## amorphous oxide with a metal composition of In:Ga:Zn = 1:1:2, O atom (neighbours Ga at 1.85 Å (which has 4 O), Zn at 1.89 Å (4 O), In at 2.10 Å (4 O); 3.13 Å from the defect) at an O vacancy (charge +1; the missing O was bonded to 1 In, 1 Ga and 1 Zn; nearest metals Ga at 1.6 Å, In at 2.0 Å, Zn at 2.4 Å, Zn at 3.2 Å and Zn at 3.3 Å)
LAK on r²SCAN geometries results
remark: not checked against measurements; a learned potential made the glass; this form is never the stable one in HSE06
isotropic ¹⁷O hyperfine coupling: -43.3 MHz
principal ¹⁷O hyperfine value (smallest in size): -34.1 MHz
principal ¹⁷O hyperfine value (middle in size): -34.3 MHz
principal ¹⁷O hyperfine value (largest in size): -61.6 MHz

## a-InGaZnO4, O atom (neighbours Ga at 1.78 Å (which has 3 O), Ga at 1.89 Å (6 O), Zn at 1.95 Å (4 O); 3.06 Å from the defect) at an O vacancy (charge +1; the missing O was bonded to 2 Ga and 1 Zn; nearest metals Ga at 1.7 Å, Ga at 1.8 Å, Zn at 2.0 Å, In at 3.7 Å and Zn at 3.8 Å)
LAK on r²SCAN geometries results
remark: not checked against measurements; a learned potential made the glass; this form is never the stable one in HSE06
isotropic ¹⁷O hyperfine coupling: -36.6 MHz
principal ¹⁷O hyperfine value (smallest in size): -26.8 MHz
principal ¹⁷O hyperfine value (middle in size): -27.3 MHz
principal ¹⁷O hyperfine value (largest in size): -55.7 MHz

## amorphous oxide with a metal composition of In:Ga:Zn = 2:1:2, O atom (neighbours Ga at 2.00 Å (which has 5 O), In at 2.15 Å (4 O), In at 2.28 Å (6 O), In at 2.41 Å (6 O); 3.18 Å from the defect) at an O vacancy (charge +1; the missing O was bonded to 2 In and 1 Ga; nearest metals In at 1.7 Å, In at 2.1 Å, Ga at 2.1 Å, Ga at 3.2 Å and Zn at 3.4 Å)
r2SCAN results
remark: not checked against measurements; a learned potential made the glass; it may ionize in a larger cell; this form is never the stable one in HSE06
isotropic ¹⁷O hyperfine coupling: -53.3 MHz
principal ¹⁷O hyperfine value (smallest in size): -41.2 MHz
principal ¹⁷O hyperfine value (middle in size): -41.4 MHz
principal ¹⁷O hyperfine value (largest in size): -77.2 MHz

## indium zinc oxide (amorphous, 1 In per 5 Zn), O atom (neighbours Zn at 1.94 Å (which has 4 O), Zn at 1.95 Å (4 O), Zn at 2.01 Å (4 O), Zn at 2.03 Å (4 O); 2.41 Å from the defect) at interstitial H (charge 0; as H on metal; nearest metals Zn at 1.7 Å, Zn at 1.7 Å, Zn at 2.5 Å, Zn at 2.9 Å and Zn at 3.0 Å)
r2SCAN results
remark: a learned potential made the glass; the structure isn't a minimum in HSE06; this form is never the stable one in HSE06
isotropic ¹⁷O hyperfine coupling: -26.7 MHz
principal ¹⁷O hyperfine value (smallest in size): -8.8 MHz
principal ¹⁷O hyperfine value (middle in size): -9.0 MHz
principal ¹⁷O hyperfine value (largest in size): -62.2 MHz

## amorphous In-Ga oxide (In:Ga = 2:1), O atom (neighbours Ga at 1.97 Å (which has 5 O), In at 2.09 Å (6 O), In at 2.10 Å (5 O); 3.15 Å from the defect) at an O vacancy (charge +1; the missing O was bonded to 3 In; nearest metals In at 1.9 Å, In at 2.1 Å, In at 2.3 Å, In at 3.4 Å and In at 3.4 Å)
r2SCAN results
remark: not checked against measurements; a learned potential made the glass; this form is never the stable one in HSE06
isotropic ¹⁷O hyperfine coupling: -53.8 MHz
principal ¹⁷O hyperfine value (smallest in size): -40.7 MHz
principal ¹⁷O hyperfine value (middle in size): -41.1 MHz
principal ¹⁷O hyperfine value (largest in size): -79.5 MHz

## indium gallium oxide (amorphous, 1 In per 1 Ga), O atom (neighbours Ga at 1.83 Å (which has 3 O), In at 2.15 Å (5 O), In at 2.20 Å (6 O); 2.89 Å from the defect) at an O vacancy (charge +1; the missing O was bonded to 3 Ga; nearest metals Ga at 1.9 Å, Ga at 2.2 Å, Ga at 2.2 Å, Ga at 3.3 Å and In at 3.3 Å)
LAK on r²SCAN geometries results
remark: not checked against measurements; a learned potential made the glass; it may ionize in a larger cell; this form is never the stable one in HSE06
isotropic ¹⁷O hyperfine coupling: -53.4 MHz
principal ¹⁷O hyperfine value (smallest in size): -45.4 MHz
principal ¹⁷O hyperfine value (middle in size): -45.9 MHz
principal ¹⁷O hyperfine value (largest in size): -69.0 MHz

## amorphous oxide with a metal composition of In:Ga:Zn = 1:1:4, O atom (neighbours Ga at 1.83 Å (which has 4 O), Zn at 1.95 Å (4 O), Zn at 2.11 Å (5 O); 2.41 Å from the defect) with the most spin in its sphere at interstitial H (charge 0; as H on metal; nearest metals Zn at 1.7 Å, Zn at 1.8 Å, Ga at 3.1 Å, Ga at 3.2 Å and Zn at 3.7 Å)
r2SCAN results
remark: a learned potential made the glass; the structure isn't a minimum in HSE06; this form is never the stable one in HSE06
isotropic ¹⁷O hyperfine coupling: -37.0 MHz
principal ¹⁷O hyperfine value (smallest in size): -3.0 MHz
principal ¹⁷O hyperfine value (middle in size): -3.0 MHz
principal ¹⁷O hyperfine value (largest in size): -106 MHz

## gallium zinc oxide (amorphous, 2 Ga per 1 Zn), O atom (neighbours Ga at 1.80 Å (which has 3 O), Ga at 1.87 Å (4 O), Ga at 2.05 Å (5 O); 5.49 Å from the defect) at an O vacancy holding one H (charge 0; as H on metal; the missing O was bonded to 2 Ga and 1 Zn; nearest metals Zn at 1.6 Å, Ga at 1.9 Å, Ga at 2.2 Å, Zn at 3.3 Å and Zn at 3.6 Å)
LAK on r²SCAN geometries results
remark: not checked against measurements; a learned potential made the glass; this form is never the stable one in HSE06
isotropic ¹⁷O hyperfine coupling: -41.1 MHz
principal ¹⁷O hyperfine value (smallest in size): -28.8 MHz
principal ¹⁷O hyperfine value (middle in size): -28.9 MHz
principal ¹⁷O hyperfine value (largest in size): -65.5 MHz

## indium zinc oxide (amorphous, 2 In per 1 Zn), O atom (neighbours Zn at 1.93 Å (which has 4 O), Zn at 2.01 Å (4 O), In at 2.19 Å (6 O), In at 2.34 Å (6 O); 2.45 Å from the defect) at interstitial H (charge 0; as H on metal; nearest metals Zn at 1.7 Å, Zn at 2.4 Å, In at 2.8 Å, In at 3.1 Å and Zn at 3.2 Å)
HSE06 on r²SCAN geometries results
remark: a learned potential made the glass; the structure isn't a minimum in HSE06; this form is never the stable one in HSE06
isotropic ¹⁷O hyperfine coupling: -35.7 MHz
principal ¹⁷O hyperfine value (smallest in size): -22.5 MHz
principal ¹⁷O hyperfine value (middle in size): -22.8 MHz
principal ¹⁷O hyperfine value (largest in size): -61.7 MHz

## gallium zinc oxide (amorphous, 1 Ga per 1 Zn), O atom (neighbours Ga at 1.79 Å (which has 4 O), Zn at 1.93 Å (3 O), Zn at 1.96 Å (4 O); 3.35 Å from the defect) at an O vacancy (charge +1; the missing O was bonded to 4 Zn; nearest metals Zn at 1.9 Å, Zn at 1.9 Å, Zn at 2.1 Å, Zn at 2.8 Å and Ga at 3.3 Å)
HSE06 on r²SCAN geometries results
remark: not checked against measurements; a learned potential made the glass; this form is never the stable one in HSE06
isotropic ¹⁷O hyperfine coupling: -42.4 MHz
principal ¹⁷O hyperfine value (smallest in size): -32.4 MHz
principal ¹⁷O hyperfine value (middle in size): -32.8 MHz
principal ¹⁷O hyperfine value (largest in size): -62.0 MHz

## amorphous oxide with a metal composition of In:Ga:Zn = 4:2:3, O atom (neighbours Zn at 1.91 Å (which has 4 O), Zn at 1.97 Å (4 O), In at 2.15 Å (5 O), In at 2.36 Å (6 O); 2.5 Å from the defect) at an O vacancy holding one H (charge 0; as H on metal; the missing O was bonded to 1 In, 1 Ga and 2 Zn; nearest metals In at 1.7 Å, In at 2.2 Å, In at 2.3 Å, Zn at 2.9 Å and Ga at 3.4 Å)
LAK on r²SCAN geometries results
remark: not checked against measurements; a learned potential made the glass; this form is never the stable one in HSE06
isotropic ¹⁷O hyperfine coupling: -25.0 MHz
principal ¹⁷O hyperfine value (smallest in size): -17.2 MHz
principal ¹⁷O hyperfine value (middle in size): -17.3 MHz
principal ¹⁷O hyperfine value (largest in size): -40.7 MHz

## gallium zinc oxide (amorphous, 1 Ga per 5 Zn), O atom (neighbours Zn at 1.94 Å (which has 3 O), Zn at 1.98 Å (4 O), Zn at 2.01 Å (4 O), Zn at 2.04 Å (4 O); 2.43 Å from the defect) at an O vacancy holding two H (charge +1; as two H on metals; the missing O was bonded to 2 Ga and 1 Zn; nearest metals Ga at 1.7 Å, Zn at 1.8 Å, Ga at 2.9 Å, Zn at 3.5 Å and Zn at 3.5 Å)
r2SCAN results
remark: a learned potential made the glass; this form is never the stable one in HSE06
isotropic ¹⁷O hyperfine coupling: -40.4 MHz
principal ¹⁷O hyperfine value (smallest in size): -19.3 MHz
principal ¹⁷O hyperfine value (middle in size): -19.4 MHz
principal ¹⁷O hyperfine value (largest in size): -82.4 MHz

## amorphous oxide with a metal composition of In:Ga:Zn = 2:3:1, O atom (neighbours Ga at 1.86 Å (which has 4 O), Ga at 1.88 Å (3 O), In at 2.27 Å (6 O); 3.26 Å from the defect) at an O vacancy (charge +1; the missing O was bonded to 2 Ga and 1 Zn; nearest metals Ga at 1.8 Å, Zn at 2.1 Å, Ga at 2.2 Å, Zn at 2.8 Å and Ga at 3.2 Å)
LAK on r²SCAN geometries results
remark: not checked against measurements; a learned potential made the glass; it may ionize in a larger cell; this form is never the stable one in HSE06
isotropic ¹⁷O hyperfine coupling: -66.8 MHz
principal ¹⁷O hyperfine value (smallest in size): -56.8 MHz
principal ¹⁷O hyperfine value (middle in size): -57.2 MHz
principal ¹⁷O hyperfine value (largest in size): -86.3 MHz

## amorphous oxide with a metal composition of In:Ga:Zn = 1:3:2, O atom (neighbours Zn at 1.93 Å (which has 4 O), In at 2.10 Å (5 O), In at 2.20 Å (6 O); 2.71 Å from the defect) at an O vacancy (charge +1; the missing O was bonded to 1 In, 1 Ga and 1 Zn; nearest metals In at 2.3 Å, Zn at 2.3 Å, Ga at 2.6 Å, Zn at 3.2 Å and Ga at 3.6 Å)
HSE06 on r²SCAN geometries results
remark: not checked against measurements; a learned potential made the glass; it may ionize in a larger cell; this form is never the stable one in HSE06
isotropic ¹⁷O hyperfine coupling: -64.5 MHz
principal ¹⁷O hyperfine value (smallest in size): -52.9 MHz
principal ¹⁷O hyperfine value (middle in size): -53.2 MHz
principal ¹⁷O hyperfine value (largest in size): -87.3 MHz

## amorphous oxide with a metal composition of In:Ga:Zn = 5:1:6, O atom (neighbours Zn at 2.12 Å (which has 5 O), In at 2.13 Å (4 O), In at 2.15 Å (4 O); 2.11 Å from the defect) at an O vacancy (charge +1; the missing O was bonded to 2 In and 2 Zn; nearest metals Zn at 2.0 Å, In at 2.0 Å, In at 2.1 Å, Zn at 2.2 Å and Zn at 3.1 Å)
HSE06 on r²SCAN geometries results
remark: not checked against measurements; a learned potential made the glass; it may ionize in a larger cell; this form is never the stable one in HSE06
isotropic ¹⁷O hyperfine coupling: -57.5 MHz
principal ¹⁷O hyperfine value (smallest in size): -42.3 MHz
principal ¹⁷O hyperfine value (middle in size): -43.0 MHz
principal ¹⁷O hyperfine value (largest in size): -87.0 MHz

## indium zinc oxide (amorphous, 1 In per 3 Zn), O atom (neighbours Zn at 1.96 Å (which has 4 O), Zn at 2.01 Å (4 O), Zn at 2.04 Å (4 O), In at 2.27 Å (5 O); 2.68 Å from the defect) at interstitial H (charge 0; as H on metal; nearest metals Zn at 1.7 Å, Zn at 2.1 Å, Zn at 2.8 Å, Zn at 3.0 Å and Zn at 3.1 Å)
r2SCAN results
remark: a learned potential made the glass; the structure isn't a minimum in HSE06; this form is never the stable one in HSE06
isotropic ¹⁷O hyperfine coupling: -27.2 MHz
principal ¹⁷O hyperfine value (smallest in size): -14.1 MHz
principal ¹⁷O hyperfine value (middle in size): -14.3 MHz
principal ¹⁷O hyperfine value (largest in size): -53.3 MHz

## gallium zinc oxide (amorphous, 5 Ga per 1 Zn), O atom (neighbours Ga at 1.82 Å (which has 4 O), Ga at 1.90 Å (3 O), Ga at 1.95 Å (5 O); 3.29 Å from the defect) at an O vacancy holding one H (charge 0; as H on metal; the missing O was bonded to 2 Ga and 1 Zn; nearest metals Ga at 1.9 Å, Ga at 2.0 Å, Zn at 2.3 Å, Ga at 3.2 Å and Ga at 3.3 Å)
r2SCAN results
remark: not checked against measurements; a learned potential made the glass; it may ionize in a larger cell; this form is never the stable one in HSE06
isotropic ¹⁷O hyperfine coupling: -55.0 MHz
principal ¹⁷O hyperfine value (smallest in size): -45.8 MHz
principal ¹⁷O hyperfine value (middle in size): -46.3 MHz
principal ¹⁷O hyperfine value (largest in size): -73.0 MHz

## amorphous Ga2O3, O atom (neighbours Ga at 1.84 Å (which has 4 O), Ga at 1.91 Å (3 O), Ga at 1.91 Å (5 O); 2.94 Å from the defect) at an O vacancy (charge +1; the missing O was bonded to 3 Ga; nearest metals Ga at 1.7 Å, Ga at 2.3 Å, Ga at 3.1 Å, Ga at 3.3 Å and Ga at 3.6 Å)
HSE06 on r²SCAN geometries results
remark: not checked against measurements; a learned potential made the glass; this form is never the stable one in HSE06
isotropic ¹⁷O hyperfine coupling: -60.6 MHz
principal ¹⁷O hyperfine value (smallest in size): -50.4 MHz
principal ¹⁷O hyperfine value (middle in size): -51.1 MHz
principal ¹⁷O hyperfine value (largest in size): -80.2 MHz

## gallium zinc oxide (amorphous, 1 Ga per 2 Zn), O atom (neighbours Zn at 1.89 Å (which has 3 O), Ga at 1.93 Å (4 O), Zn at 2.02 Å (4 O), Zn at 2.31 Å (5 O); 2.36 Å from the defect) at an O vacancy (charge +1; the missing O was bonded to 1 Ga and 2 Zn; nearest metals Ga at 1.8 Å, Zn at 2.1 Å, Zn at 2.3 Å, Zn at 3.2 Å and Ga at 3.4 Å)
LAK on r²SCAN geometries results
remark: not checked against measurements; a learned potential made the glass; it may ionize in a larger cell; this form is never the stable one in HSE06
isotropic ¹⁷O hyperfine coupling: -113 MHz
principal ¹⁷O hyperfine value (smallest in size): -102 MHz
principal ¹⁷O hyperfine value (middle in size): -103 MHz
principal ¹⁷O hyperfine value (largest in size): -134 MHz

## amorphous oxide with a metal composition of In:Ga:Zn = 1:4:1, O atom (neighbours Ga at 1.93 Å (which has 5 O), Ga at 1.97 Å (4 O), Ga at 1.97 Å (5 O), Zn at 2.09 Å (4 O); 3.61 Å from the defect) at an O vacancy holding one H (charge 0; as H on metal; the missing O was bonded to 1 In, 2 Ga and 1 Zn; nearest metals Ga at 1.8 Å, Zn at 2.1 Å, In at 2.3 Å, Ga at 2.5 Å and Ga at 3.5 Å)
r2SCAN results
remark: not checked against measurements; a learned potential made the glass; it may ionize in a larger cell; this form is never the stable one in HSE06
isotropic ¹⁷O hyperfine coupling: -97.0 MHz
principal ¹⁷O hyperfine value (smallest in size): -88.0 MHz
principal ¹⁷O hyperfine value (middle in size): -88.0 MHz
principal ¹⁷O hyperfine value (largest in size): -114 MHz

## amorphous In-Ga-Zn oxide (In:Ga:Zn = 1:3:6), O atom (neighbours Ga at 1.84 Å (which has 3 O), Ga at 1.84 Å (4 O), Zn at 1.97 Å (4 O); 3.09 Å from the defect) at an O vacancy (charge +1; the missing O was bonded to 2 Ga and 2 Zn; nearest metals Ga at 1.8 Å, Zn at 1.9 Å, Ga at 2.4 Å, Zn at 2.4 Å and Ga at 3.5 Å)
LAK on r²SCAN geometries results
remark: not checked against measurements; a learned potential made the glass; this form is never the stable one in HSE06
isotropic ¹⁷O hyperfine coupling: -37.9 MHz
principal ¹⁷O hyperfine value (smallest in size): -24.1 MHz
principal ¹⁷O hyperfine value (middle in size): -24.4 MHz
principal ¹⁷O hyperfine value (largest in size): -65.2 MHz

## amorphous In-Ga-Zn oxide (In:Ga:Zn = 1:2:1), O atom (neighbours Ga at 1.90 Å (which has 3 O), Ga at 1.91 Å (5 O), Zn at 2.09 Å (5 O), In at 2.28 Å (6 O); 2.95 Å from the defect) at an O vacancy (charge +1; the missing O was bonded to 2 Ga and 1 Zn; nearest metals Ga at 1.7 Å, Zn at 2.0 Å, Ga at 2.6 Å, Zn at 3.4 Å and Ga at 3.5 Å)
LAK on r²SCAN geometries results
remark: not checked against measurements; a learned potential made the glass; this form is never the stable one in HSE06
isotropic ¹⁷O hyperfine coupling: -40.5 MHz
principal ¹⁷O hyperfine value (smallest in size): -32.6 MHz
principal ¹⁷O hyperfine value (middle in size): -32.8 MHz
principal ¹⁷O hyperfine value (largest in size): -56.1 MHz

## amorphous In-Zn oxide (In:Zn = 5:1), O atom (neighbours In at 2.19 Å (which has 5 O), In at 2.19 Å (6 O), In at 2.23 Å (4 O), In at 2.38 Å (6 O); 2.92 Å from the defect) at an O vacancy (charge +1; the missing O was bonded to 4 In; nearest metals In at 1.9 Å, In at 2.1 Å, In at 2.4 Å, In at 2.9 Å and In at 3.7 Å)
HSE06 on r²SCAN geometries results
remark: not checked against measurements; a learned potential made the glass; it may ionize in a larger cell; this form is never the stable one in HSE06
isotropic ¹⁷O hyperfine coupling: -88.0 MHz
principal ¹⁷O hyperfine value (smallest in size): -76.0 MHz
principal ¹⁷O hyperfine value (middle in size): -76.0 MHz
principal ¹⁷O hyperfine value (largest in size): -112 MHz

## amorphous In-Ga-Zn oxide (In:Ga:Zn = 2:1:3), O atom (neighbours Zn at 1.99 Å (which has 4 O), In at 2.17 Å (5 O), In at 2.17 Å (6 O), In at 2.22 Å (4 O); 2.69 Å from the defect) at an O vacancy holding one H (charge 0; as H on metal; the missing O was bonded to 3 In and 1 Zn; nearest metals In at 2.0 Å, In at 2.1 Å, Zn at 2.4 Å, Zn at 3.2 Å and Zn at 3.2 Å)
LAK on r²SCAN geometries results
remark: not checked against measurements; a learned potential made the glass; it may ionize in a larger cell; this form is never the stable one in HSE06
isotropic ¹⁷O hyperfine coupling: -95.0 MHz
principal ¹⁷O hyperfine value (smallest in size): -84.0 MHz
principal ¹⁷O hyperfine value (middle in size): -84.0 MHz
principal ¹⁷O hyperfine value (largest in size): -118 MHz